An O$_\text{i}$ center in cubic In$_{2}$O$_{3}$ (defect charge +2, C1 point symmetry) was studied in HSE06 at r2SCAN's lattice, where its ⟨d(O–O)⟩ over 2 O neighbors of the defect O equals 1.411 Å.
Within HSE06 at r2SCAN's lattice, Ti on Zr's site next to interstitial O in monoclinic ZrO2 in P21/c (charge +2, C1 symmetry) is found to have a ⟨d(O–O)⟩ over 2 O neighbors of the defect O of 1.428 Å.
An O$_\text{i}$ center in monoclinic HfO$_{2}$ in No. 14 (defect charge +2, C1 point symmetry) was studied in PBEsol at r2SCAN's lattice, where its ⟨d(O–O)⟩ over 2 O neighbors of the defect O equals 1.491 Å.